compound; functional; remark; base-10 logarithm of the desorption rate constant in s⁻¹ at 200 °C; base-10 logarithm of the desorption rate constant in s⁻¹ at 300 °C; base-10 logarithm of the desorption rate constant in s⁻¹ at 400 °C
AlH2Cl on W(110); detailed balance with unit sticking on r2SCAN+rVV10//rev-vdW-DF2; "the same calculation in rev-vdW-DF2 missed its lab check on binding energies; some starts fell apart, so it may be short-lived"; -23.7; -16.7; -11.9
CH3CH2CH3* on Si-terminated C54-TiSi2(111); detailed balance with unit sticking on rev-vdW-DF2; this method missed its lab check on binding energies; 12.3; 12.6; 12.9